| Compound | System | Method | Remark | Formation energy of the initial state from the neutral site and gas-phase H2S [eV] | Relative energy of the transition state (zero: separated neutral site and H2S gas molecule) [eV] | E_FS relative to neutral site + H2S(g) [eV] |
|---|---|---|---|---|---|---|
| a regular Si-Si bond near the interface of Si4O5N2 on Si(001) | 1.0 Å into the Si from interface 1, total charge 0, reaction: Si-Si + H2S → Si-SH + H-Si | HISS | one path at one site in one model; not checked against measurements | 0.10 | 2.01 | 0.8 |